crystal  symmetry  theory  remark  hole mass (harmonic mean over directions) [m_e]
C10H6S2  P-1, no. 2  r2SCAN+rVV10+SOC  doubtful  3.242